DFT results

Formula, Case, Theory, Remark, Length of the new H-O bond in the product [Å]
"Mo(110), with half a layer of O in threefold hollows (2×1)", "reaction Hf(NMe2)4 → C8H23HfN4* + H* (by C-H scission, with the H going to the surface's O; Hf(NMe2)4 = tetrakis(dimethylamido)hafnium), 1.12 nm² cell", r2SCAN+rVV10, other bonds change too, 0.96